{"compound": "amorphous InGaZnO₄", "system": "O atom (bonded to 2 In and 1 Ga at 1.83 to 2.11 Å), no defects, quench #1", "method": "LAK on r2SCAN geometries", "remark": "such values missed their lab check; a learned potential made the glass", "¹⁷O C_Q [MHz]": 5.22}